At the hybrid DFT (HSE06) level, monoclinic ordered Ba₀.₅Ca₀.₅AuAs₀.₇₅P₀.₂₅ (Cm) shows an enthalpy of mixing ΔH_mix from the P3̄m1 end members BaCaAu₂As₂ and BaCaAu₂P₂ of 2.145 meV per atom. At the hybrid DFT (HSE06) level, Ba2Ca2Au4AsP3 (Cm) shows an enthalpy of mixing ΔH_mix from the P3̄m1 end members BaCaAu₂As₂ and BaCaAu₂P₂ of 2.079 meV per atom.